Computed values

Compound	System	Theory	Remark	ΔE_rxn for the ligand-uptake step [eV]
clean α-Al2O3(0001)	reaction Al(OiPr)2* + iPrOH(g) → Al(OiPr)3* + H* (on O) at a top Al atom (originally bonded to 3 O), surface unit cell of 1.37 nm²	RPBE//r2SCAN+rVV10	not checked against measurements	-2.17
surface site with coordination number 5 on α-AlF3(01-12)	reaction Al(CH3COO)* + F* + CH3COOH(g) → Al(CH3COO)2* + HF(g) at a top Al atom (originally bonded to 5 F), surface unit cell of 1.92 nm²	r2SCAN+rVV10	not checked against measurements; a state may be metastable	0.07
(10-14) surface of CoCl2 with one extra CoCl2 unit	reaction Co* + Cl* + C2H6(g) → Co(C2H5)* + HCl(g) at the added Co atom (originally bonded to 4 Cl), surface unit cell of 1.49 nm²	r2SCAN+rVV10	not checked against measurements; another spin state is close in energy	1.63
MnCl2(10-14)	reaction Mn* + Cl* + Hacnac(g) → Mn(acnac)* + HCl(g) (acnac = 4-iminopent-2-en-2-olate) at a top Mn atom (originally bonded to 5 Cl), 1.58 nm² cell	HSE06-D3(BJ)//r2SCAN+rVV10	not checked against measurements	0.35
fluorinated (-111) facet of m-ZrO2 carrying 18.0 F per square nanometre	reaction Zr(CF3COO)2* + F* + CF3COOH(g) → Zr(CF3COO)3* + HF(g) at a top Zr atom (originally bonded to 6 F; already out on the surface, 6.4 Å from its lattice site), reconstructed surface, 1.33 nm² cell	ωB97M-V//r2SCAN+rVV10	not checked against measurements; includes a rearrangement of the surface; the surface has many rebuilt forms, and lower ones may exist; the surface is metastable, as it has a lower form	-0.30
(001)-oriented SnF4 surface	reaction Sn(THF)* + THF(g) → Sn(THF)2* at a top Sn atom (originally bonded to 6 F), surface unit cell of 1.65 nm²	rev-vdW-DF2//r2SCAN+rVV10	not checked against measurements; a state may be metastable	-0.22
(-111) crystal plane of beta-phase ZrF4, as a surface	reaction Zr(OCH3)3* + F* + CH3OH(g) → Zr(OCH3)4* + HF(g) at a top Zr atom (originally bonded to 6 F), surface unit cell of 1.80 nm²	ωB97M-V//r2SCAN+rVV10	not checked against measurements; a state may be metastable	0.43
(110)-oriented NiF2 surface	reaction Ni* + F* + H2(g) → NiH* + HF(g) at a top Ni atom (originally bonded to 5 F), surface unit cell of 1.20 nm²	RPBE//r2SCAN+rVV10	not checked against measurements	0.43